| Crystal | Space group | Case | Theory | Remark | Result |
|---|---|---|---|---|---|
| diamond cubic silicon | - | pair made of a zinc substitutional and copper in an interstitial position, energetically preferred configuration in each charge state | HSE06 | - | lowest eigenvalue of the elastic dipole tensor in charge state 0 (positive for lattice expansion) 0.1 eV; median of the three elastic dipole tensor eigenvalues for the defect with charge 0 (positive when the crystal tends to expand) 6.0 eV; largest principal value of the elastic dipole tensor in charge state 0 (positive for lattice expansion) 9.6 eV |
| β-silicon nitride | - | iron in an interstitial position, in the lowest-lying minimum on its diffusion path | r2SCAN | the supercell may bias an open shell's anisotropy; not checked against measurements | lowest diagonal component of the elastic dipole tensor in its principal axes, for charge state +1 and a Fermi level at the valence band edge (positive if it swells the crystal) 2.3 eV; P_2 (principal elastic dipole components ordered P_1 ≤ P_2 ≤ P_3, positive = expansive), q = +1, E_F = E_VBM 2.3 eV; largest principal value of the elastic dipole tensor in charge state +1 with the Fermi level at the VBM (positive for lattice expansion) 4.1 eV |
| L12 scandium trialuminide | - | silver dopant on an aluminum site | r2SCAN | not checked against measurements | minimum principal component of the elastic dipole tensor (positive = expansive) 0.4 eV; intermediate principal elastic dipole component (sign convention: positive = expansive) 1.9 eV; largest principal value of the elastic dipole tensor (positive for lattice expansion) 1.9 eV |
| monoclinic hafnium oxide | P2₁/c, No. 14 | pair made of a magnesium dopant on a hafnium site and hydrogen in an interstitial position, energetically preferred configuration in each charge state | DD-r2SCAN | not checked against measurements | lowest diagonal component of the elastic dipole tensor in its principal axes, for charge state -1 and a Fermi level at the valence band edge (positive if it swells the crystal) -3.4 eV; P_2 (principal elastic dipole components ordered P_1 ≤ P_2 ≤ P_3, positive = expansive), q = -1, E_F = E_VBM 0.0 eV; largest principal value of the elastic dipole tensor in charge state -1 with the Fermi level at the VBM (positive for lattice expansion) 6.0 eV |
| beta-Ga2O3 | C2/m | Ta on Ga's site, in its lowest form at each charge | r2SCAN | the supercell may bias an open shell's anisotropy; not checked against measurements | lowest diagonal component of the elastic dipole tensor in its principal axes, for charge state +1 and a Fermi level at the valence band edge (positive if it swells the crystal) 5.7 eV; P_2 (principal elastic dipole components ordered P_1 ≤ P_2 ≤ P_3, positive = expansive), q = +1, E_F = E_VBM 6.5 eV; largest principal value of the elastic dipole tensor in charge state +1 with the Fermi level at the VBM (positive for lattice expansion) 11.6 eV |
| 4H-silicon carbide | - | cobalt in an interstitial position, energetically preferred configuration in each charge state | r2SCAN | not checked against measurements | lowest diagonal component of the elastic dipole tensor in its principal axes, for charge state -1 and a Fermi level at the valence band edge (positive if it swells the crystal) 9.9 eV; P_2 (principal elastic dipole components ordered P_1 ≤ P_2 ≤ P_3, positive = expansive), q = -1, E_F = E_VBM 9.9 eV; largest principal value of the elastic dipole tensor in charge state -1 with the Fermi level at the VBM (positive for lattice expansion) 14.7 eV |
| khatyrkite (copper dialuminide) | - | rhenium dopant on an aluminum site | r2SCAN | not checked against measurements | minimum principal component of the elastic dipole tensor (positive = expansive) -7.0 eV; intermediate principal elastic dipole component (sign convention: positive = expansive) -2.9 eV; largest principal value of the elastic dipole tensor (positive for lattice expansion) -0.1 eV |
| ε-cobalt monosilicide | - | gold dopant on a cobalt site | PBEsol | not checked against measurements | minimum principal component of the elastic dipole tensor (positive = expansive) 13.0 eV; intermediate principal elastic dipole component (sign convention: positive = expansive) 13.0 eV; largest principal value of the elastic dipole tensor (positive for lattice expansion) 16.3 eV |
| wurtzite gallium nitride | - | aluminum dopant on a gallium site, energetically preferred configuration in each charge state | HSE06 | not checked against measurements | lowest eigenvalue of the elastic dipole tensor in charge state 0 (positive for lattice expansion) -2.8 eV; median of the three elastic dipole tensor eigenvalues for the defect with charge 0 (positive when the crystal tends to expand) -2.4 eV; largest principal value of the elastic dipole tensor in charge state 0 (positive for lattice expansion) -2.4 eV |
| HfSiO₄ (hafnium silicate) | I4₁/amd, No. 141 | nitrogen dopant on an oxygen site, energetically preferred configuration in each charge state | DD-r2SCAN | the supercell may bias an open shell's anisotropy; not checked against measurements | lowest eigenvalue of the elastic dipole tensor in charge state 0 (positive for lattice expansion) 1.4 eV; median of the three elastic dipole tensor eigenvalues for the defect with charge 0 (positive when the crystal tends to expand) 3.8 eV; largest principal value of the elastic dipole tensor in charge state 0 (positive for lattice expansion) 7.3 eV |
| InGaZnO₄ (IGZO) | P2/m, No. 10 | antimony dopant on a gallium site, cation-ordered supercell, global-minimum configuration found per charge state | HSE06 | not checked against measurements | lowest diagonal component of the elastic dipole tensor in its principal axes, for charge state +2 and a Fermi level at the valence band edge (positive if it swells the crystal) 6.6 eV; P_2 (principal elastic dipole components ordered P_1 ≤ P_2 ≤ P_3, positive = expansive), q = +2, E_F = E_VBM 10.6 eV; largest principal value of the elastic dipole tensor in charge state +2 with the Fermi level at the VBM (positive for lattice expansion) 17.8 eV |
| A-type lanthanum oxide | - | nitrogen dopant on an oxygen site, energetically preferred configuration in each charge state | DD-r2SCAN | the supercell may bias an open shell's anisotropy; not checked against measurements | lowest eigenvalue of the elastic dipole tensor in charge state 0 (positive for lattice expansion) 2.5 eV; median of the three elastic dipole tensor eigenvalues for the defect with charge 0 (positive when the crystal tends to expand) 3.1 eV; largest principal value of the elastic dipole tensor in charge state 0 (positive for lattice expansion) 3.1 eV |
| monoclinic zirconia | - | pair made of a germanium dopant on a zirconium site and an oxygen self-interstitial, energetically preferred configuration in each charge state | HSE06 | the supercell may bias an open shell's anisotropy; not checked against measurements | lowest diagonal component of the elastic dipole tensor in its principal axes, for charge state +1 and a Fermi level at the valence band edge (positive if it swells the crystal) -4.7 eV; P_2 (principal elastic dipole components ordered P_1 ≤ P_2 ≤ P_3, positive = expansive), q = +1, E_F = E_VBM 2.9 eV; largest principal value of the elastic dipole tensor in charge state +1 with the Fermi level at the VBM (positive for lattice expansion) 13.3 eV |
| C | Fd-3m | interstitial Co, in the lowest form on its migration path | r2SCAN | a rival form or path lies close; this method missed its lab check | lowest diagonal component of the elastic dipole tensor in its principal axes, for charge state +1 and a Fermi level at the valence band edge (positive if it swells the crystal) 29.5 eV; P_2 (principal elastic dipole components ordered P_1 ≤ P_2 ≤ P_3, positive = expansive), q = +1, E_F = E_VBM 39.8 eV; largest principal value of the elastic dipole tensor in charge state +1 with the Fermi level at the VBM (positive for lattice expansion) 54.6 eV |
| hcp ruthenium | P6₃/mmc, No. 194 | titanium substitutional | r2SCAN | the same calculation in PBEsol missed its lab check | minimum principal component of the elastic dipole tensor (positive = expansive) 3.1 eV; intermediate principal elastic dipole component (sign convention: positive = expansive) 3.1 eV; largest principal value of the elastic dipole tensor (positive for lattice expansion) 5.5 eV |
| zinc-blende gallium arsenide | - | boron in an interstitial position, in the lowest-lying minimum on its diffusion path | r2SCAN | a rival form or path lies close; this method missed its lab check | lowest diagonal component of the elastic dipole tensor in its principal axes, for charge state +1 and a Fermi level at the valence band edge (positive if it swells the crystal) 1.1 eV; P_2 (principal elastic dipole components ordered P_1 ≤ P_2 ≤ P_3, positive = expansive), q = +1, E_F = E_VBM 7.9 eV; largest principal value of the elastic dipole tensor in charge state +1 with the Fermi level at the VBM (positive for lattice expansion) 16.8 eV |
| cubic zinc sulfide | - | phosphorus dopant on a sulfur site, energetically preferred configuration in each charge state | HSE06 | not checked against measurements | lowest eigenvalue of the elastic dipole tensor in charge state 0 (positive for lattice expansion) -1.0 eV; median of the three elastic dipole tensor eigenvalues for the defect with charge 0 (positive when the crystal tends to expand) 2.9 eV; largest principal value of the elastic dipole tensor in charge state 0 (positive for lattice expansion) 2.9 eV |
| ordered Hf₀.₅Zr₀.₅O₂ | Pc, No. 7 | oxygen divacancy, ordered alloy, lowest-energy configuration for each charge state | HSE06 | the supercell may bias an open shell's anisotropy; not checked against measurements | lowest diagonal component of the elastic dipole tensor in its principal axes, for charge state +1 and a Fermi level at the valence band edge (positive if it swells the crystal) -8.0 eV; P_2 (principal elastic dipole components ordered P_1 ≤ P_2 ≤ P_3, positive = expansive), q = +1, E_F = E_VBM -4.8 eV; largest principal value of the elastic dipole tensor in charge state +1 with the Fermi level at the VBM (positive for lattice expansion) 0.3 eV |
| theta-tantalum nitride | - | magnesium dopant on a tantalum site | r2SCAN | not checked against measurements | minimum principal component of the elastic dipole tensor (positive = expansive) -7.5 eV; intermediate principal elastic dipole component (sign convention: positive = expansive) 2.0 eV; largest principal value of the elastic dipole tensor (positive for lattice expansion) 2.0 eV |
| 2H-aluminum nitride | - | nitrogen self-interstitial, energetically preferred configuration in each charge state | r2SCAN | not checked against measurements | lowest diagonal component of the elastic dipole tensor in its principal axes, for charge state -1 and a Fermi level at the valence band edge (positive if it swells the crystal) 5.3 eV; P_2 (principal elastic dipole components ordered P_1 ≤ P_2 ≤ P_3, positive = expansive), q = -1, E_F = E_VBM 12.7 eV; largest principal value of the elastic dipole tensor in charge state -1 with the Fermi level at the VBM (positive for lattice expansion) 23.5 eV |
| alpha-alumina | - | aluminum–oxygen divacancy, energetically preferred configuration in each charge state | HSE06 | the supercell may bias an open shell's anisotropy; not checked against measurements | lowest eigenvalue of the elastic dipole tensor in charge state 0 (positive for lattice expansion) 1.8 eV; median of the three elastic dipole tensor eigenvalues for the defect with charge 0 (positive when the crystal tends to expand) 6.4 eV; largest principal value of the elastic dipole tensor in charge state 0 (positive for lattice expansion) 11.2 eV |
| face-centered cubic iridium | - | cobalt–vacancy pair, in the lowest-lying minimum on its diffusion path | PBEsol | this method missed its lab check | minimum principal component of the elastic dipole tensor (positive = expansive) -20.4 eV; intermediate principal elastic dipole component (sign convention: positive = expansive) -20.4 eV; largest principal value of the elastic dipole tensor (positive for lattice expansion) -18.4 eV |
| α-quartz SiO2 | P3221 | Ga on Si's site, in its lowest form at each charge | HSE06 | the supercell may bias an open shell's anisotropy; not checked against measurements | lowest eigenvalue of the elastic dipole tensor in charge state 0 (positive for lattice expansion) 0.7 eV; median of the three elastic dipole tensor eigenvalues for the defect with charge 0 (positive when the crystal tends to expand) 1.2 eV; largest principal value of the elastic dipole tensor in charge state 0 (positive for lattice expansion) 4.0 eV |
| bixbyite In2O3 | Ia-3 | Se on O's site, in its lowest form at each charge | DD-r2SCAN | not checked against measurements | lowest eigenvalue of the elastic dipole tensor in charge state 0 (positive for lattice expansion) 15.2 eV; median of the three elastic dipole tensor eigenvalues for the defect with charge 0 (positive when the crystal tends to expand) 18.5 eV; largest principal value of the elastic dipole tensor in charge state 0 (positive for lattice expansion) 27.7 eV |
| rock-salt magnesium oxide | - | carbon dopant on an oxygen site, energetically preferred configuration in each charge state | r2SCAN | the supercell may bias an open shell's anisotropy; not checked against measurements | lowest eigenvalue of the elastic dipole tensor in charge state 0 (positive for lattice expansion) 4.7 eV; median of the three elastic dipole tensor eigenvalues for the defect with charge 0 (positive when the crystal tends to expand) 4.7 eV; largest principal value of the elastic dipole tensor in charge state 0 (positive for lattice expansion) 11.9 eV |
| wurtzite beryllium oxide | - | beryllium–oxygen divacancy, energetically preferred configuration in each charge state | r2SCAN | not checked against measurements | lowest eigenvalue of the elastic dipole tensor in charge state 0 (positive for lattice expansion) 4.2 eV; median of the three elastic dipole tensor eigenvalues for the defect with charge 0 (positive when the crystal tends to expand) 7.6 eV; largest principal value of the elastic dipole tensor in charge state 0 (positive for lattice expansion) 8.8 eV |
| CuAu-I ordered InGaAs2 | P-4m2 | vacancy of As next to a vacancy of Ga, an ordered alloy, in its lowest form at each charge | r2SCAN | not checked against measurements | lowest eigenvalue of the elastic dipole tensor in charge state 0 (positive for lattice expansion) -1.5 eV; median of the three elastic dipole tensor eigenvalues for the defect with charge 0 (positive when the crystal tends to expand) -0.4 eV; largest principal value of the elastic dipole tensor in charge state 0 (positive for lattice expansion) 4.1 eV |
| cuprite (cuprous oxide) | - | zinc in an interstitial position, in the lowest-lying minimum on its diffusion path | PBEsol | a rival form or path lies close; not checked against measurements | lowest eigenvalue of the elastic dipole tensor in charge state 0 (positive for lattice expansion) -4.1 eV; median of the three elastic dipole tensor eigenvalues for the defect with charge 0 (positive when the crystal tends to expand) -1.6 eV; largest principal value of the elastic dipole tensor in charge state 0 (positive for lattice expansion) -0.2 eV |
| anatase titanium dioxide | I4₁/amd, No. 141 | bismuth dopant on a titanium site, energetically preferred configuration in each charge state | DD-r2SCAN | not checked against measurements | lowest diagonal component of the elastic dipole tensor in its principal axes, for charge state -1 and a Fermi level at the valence band edge (positive if it swells the crystal) 24.5 eV; P_2 (principal elastic dipole components ordered P_1 ≤ P_2 ≤ P_3, positive = expansive), q = -1, E_F = E_VBM 28.1 eV; largest principal value of the elastic dipole tensor in charge state -1 with the Fermi level at the VBM (positive for lattice expansion) 28.1 eV |
| rutile GeO2 | P42/mnm | Y on Ge's site, in its lowest form at each charge | HSEsol | not checked against measurements | lowest diagonal component of the elastic dipole tensor in its principal axes, for charge state -1 and a Fermi level at the valence band edge (positive if it swells the crystal) 16.4 eV; P_2 (principal elastic dipole components ordered P_1 ≤ P_2 ≤ P_3, positive = expansive), q = -1, E_F = E_VBM 33.0 eV; largest principal value of the elastic dipole tensor in charge state -1 with the Fermi level at the VBM (positive for lattice expansion) 34.6 eV |